Calculations on vanadium(II) selenide (#194) (+1% biaxial strain parallel to (0001)) with PBEsol (remark: not the ground state) yield a DOS near EF (about ±0.2 eV) of 0.881 states/eV per atom, a Fermi-surface average of vF of 2.246 10⁵ m/s, a spin polarization near the Fermi level of 43.84 %, a maximum local spin moment of 1.847 μB, an E_strain of 0.577 meV/atom and a mean biaxial stress (tension positive) of 0.931 GPa.
Calculations on Ti₃Co₂Cu (#123) with PBEsol yield a DOS near EF (about ±0.2 eV) of 1.175 states/eV per atom.
Calculations on V₂CoGa (#71) (+2.25% shear, axes [001] and [010]) with vdW-DF2 yield a DOS near EF (about ±0.2 eV) of 1.099 states/eV per atom, a Fermi-surface average of vF of 2.327 10⁵ m/s, an E_strain of 1.439 meV/atom and a shear stress of 1.555 GPa.
With WC, we obtain for Ti₂ZnGa (#123) (+3.6% biaxial strain parallel to (001)) a DOS near EF (about ±0.2 eV) of 0.873 states/eV per atom and a Fermi-surface average of vF of 2.384 10⁵ m/s.
Calculations on Mo₅W₄Al (#123) with rVV10 yield a DOS near EF (about ±0.2 eV) of 0.712 states/eV per atom.
With HSE06, we obtain for Ag7Cd (Fmmm) (on the lattice of Ag7In) a DOS near EF (about ±0.2 eV) of 0.242 states/eV per atom.
With PBEsol+SOC, we obtain for Co3Pt2 (P-3m1) (+0.75% biaxial strain in the (0001) plane) a DOS near EF (about ±0.2 eV) of 0.999 states/eV per atom, a maximum local spin moment of 1.818 μB and a largest orbital moment magnitude on any atom of 0.101 μB.
Calculations on Sr₂MgNbO₆ (#12) (-3% biaxial strain parallel to (001)) with vdW-DF-cx yield a DOS near EF (about ±0.2 eV) of 0.730 states/eV per atom.
Calculations on Cr₈Al (#139) ([001] axis strained uniaxially by +1%) with MS2 yield a DOS near EF (about ±0.2 eV) of 0.692 states/eV per atom.
Calculations on Y₂Cr₂C₃ (#12) with LDA yield a DOS near EF (about ±0.2 eV) of 0.669 states/eV per atom.
Calculations on Mg₂LaAu₂Ga₂ (#166) with r²SCAN yield a DOS near EF (about ±0.2 eV) of 0.656 states/eV per atom.
With r²SCAN+SOC, we obtain for Zr2AgNi3In2 (P-4m2) (+3% uniaxial strain along [001], other dimensions held) a DOS near EF (about ±0.2 eV) of 0.650 states/eV per atom.
Calculations on CrRu₆Sn (#123) with r²SCAN yield a DOS near EF (about ±0.2 eV) of 1.266 states/eV per atom.
Calculations on Co5Al (P-62m) (at 2 GPa) with LDA yield a DOS near EF (about ±0.2 eV) of 1.336 states/eV per atom, a spin polarization near the Fermi level of -58.49 % and a maximum local spin moment of 1.323 μB.
With r²SCAN+rVV10, we obtain for LaNiAl (#12) a DOS near EF (about ±0.2 eV) of 0.456 states/eV per atom.
Calculations on Y₃Pt₂Au₃ (#189) with BEEF-vdW yield a DOS near EF (about ±0.2 eV) of 0.657 states/eV per atom.